compound  system  theory  remark  d(S_ads–Ti_surf), shortest [Å]  q_Bader of the adsorbed molecule [e]
amorphous TiO₂ surface bearing 4.1 OH groups per nm²  butanethiol adsorbed, 1.46 nm² surface unit cell  r2SCAN+rVV10  one patch of a glass that a learned potential made  2.70  0.12